Within r2SCAN+rVV10, a neutral Ti vacancy in Ti2WNi in Fm-3m (32-atom cell, from the pure elements) is found to have a defect formation enthalpy ΔH<sub>f</sub> of 4.31 eV.